DFT results

Task: estimate the r²SCAN result for Hf2PtCu in P21/m, #11.
Answer: formation energy -0.70 eV/atom

Task: estimate the r²SCAN result for Ti2AlSi3 in Amm2.
Answer: cell volume per atom 14.5 Å³/atom

Task: estimate the r2SCAN, at 300 K with vibrations result for olivine-type CaYGaO4 in Pnma, #62.
Answer: r2SCAN volume at room temperature including vibrational effects 14.19 Å³/atom

Q: What does r²SCAN give for ThRhSn in P-62m, #189?
A: The cell volume per atom is 22.6 Å³/atom.

Task: estimate the r2SCAN+rVV10 result for the (110) surface of Hg2SnSiAs4 in I-4.
Answer: surface formation energy 0.63 J/m2

Task: estimate the r²SCAN result for La4Mg3Al in R-3m, #166.
Answer: crystallographic density D_x 4.48 g/cm^3, formation energy with respect to competing phases 17 meV per atom, cohesive energy E_c 3.25 eV/atom and D(E_F) 1.09 per eV per atom

Q: What does HSE give for GeS2 in Ibam?
A: The computed lowest direct bandgap is 3.13 eV.

Task: estimate the r2SCAN+rVV10 result for AgPtSbS3 in P212121, #19.
Answer: computed lowest direct bandgap 0.96 eV